Sn2PdMg2 (C2/m) by r²SCAN => avg. Im ε_inter for λ from 800 to 2500 nm 30
Cu2GeO3 (Imm2) by r²SCAN => mass density 5.79 g cm⁻³